Calculated properties

| Formula | Space group | System | Method | Remark | Result |
|---|---|---|---|---|---|
| CoNiCuAl2 | P3m1 | at 3 GPa | HLE17 | - | DOS within ~0.2 eV of E_F 0.517 states/eV per atom |
| LaCdIn | P6_3mc | - | WC | - | DOS within ~0.2 eV of E_F 0.178 states/eV per atom |
| tetragonal TaRu | - | (100) biaxial strain, ε_∥ = +1%, ε_⊥ = 0 | WC | - | DOS within ~0.2 eV of E_F 1.027 states/eV per atom; ⟨v_F⟩ 4.728 10⁵ m/s |
| Ti2InN | P6_3/mmc | under biaxial strain of +3% in the (0001) plane | DFT (r2SCAN) | - | DOS within ~0.2 eV of E_F 0.584 states/eV per atom; strain energy 15.65 meV per atom; direction-averaged in-plane stress σ_ip (positive for tension) 6.054 GPa |
| Sc2RuCu | Fm-3m | - | DFT (PBEsol) | - | DOS within ~0.2 eV of E_F 0.542 states/eV per atom; ⟨v_F⟩ 5.498 10⁵ m/s |
| Ni7Sb | Fm-3m | - | LDA (VWN) | - | DOS within ~0.2 eV of E_F 1.445 states/eV per atom; spin polarization P close to the Fermi level -48.55 %; maximum atom-resolved spin moment 0.482 Bohr magnetons |
| Sr2CdGeN | P2_1/m | (001) biaxial strain, ε_∥ = -3%, ε_⊥ = 0 | r2SCAN+D3(BJ) | - | DOS within ~0.2 eV of E_F 0.409 states/eV per atom; direction-averaged in-plane stress σ_ip (positive for tension) -4.398 GPa |
| Si4C3Ge | Pm | [100]–[010] shear strain: +2.4% | DFT (LDA) | - | DOS within ~0.2 eV of E_F 0.125 states/eV per atom |
| InBi2 | P6/mmm | uniaxial strain ∥ [1-100]: +0.8% | rev-vdW-DF2 | - | DOS within ~0.2 eV of E_F 0.518 states/eV per atom |
| TiMoSe2Te2 | P3m1 | - | r2SCAN+rVV10 | doubtful: the average over energy may be far from the value at the Fermi level itself, and can even change the other way | DOS within ~0.2 eV of E_F 0.234 states/eV per atom |
| CsNaLiNiO2 | I-4m2 | - | AM05 | - | DOS within ~0.2 eV of E_F 0.766 states/eV per atom; spin polarization P close to the Fermi level -100 %; maximum atom-resolved spin moment 0.758 Bohr magnetons |
| Co3Al2B2 | Cmmm | - | DFT (PBEsol) | - | DOS within ~0.2 eV of E_F 0.651 states/eV per atom; G_VRH 98.21 GPa; Hill-averaged Young's modulus 253.8 GPa; ν_VRH 0.292; aggregate compressional wave velocity V_P 7.304 km s⁻¹; transverse sound velocity v_t of the polycrystalline aggregate 3.958 km s⁻¹ |
| BeSe2 | P6_3/mmc | at 2 GPa | hybrid DFT (HSE06) | - | DOS within ~0.2 eV of E_F 0.069 states/eV per atom; enthalpy relative to the Pnnm phase 98.21 meV per atom |
| Co4Ni4N | I4/mmm | uniaxial strain ∥ [001]: +1.2% | DFT (r2SCAN) | - | DOS within ~0.2 eV of E_F 0.872 states/eV per atom; spin polarization P close to the Fermi level -76.22 %; maximum atom-resolved spin moment 1.715 Bohr magnetons |
| TiNbBi | P4/nmm | - | hybrid DFT (HSE06) | - | DOS within ~0.2 eV of E_F 0.340 states/eV per atom; G_VRH 78.07 GPa; Hill-averaged Young's modulus 196.9 GPa; elastic modulus C11 224.6 GPa; elastic modulus C12 90.72 GPa; elastic modulus C13 87.03 GPa |
| GeBi2Se4 | R-3m | - | OFR2 | - | DOS within ~0.2 eV of E_F 0.443 states/eV per atom |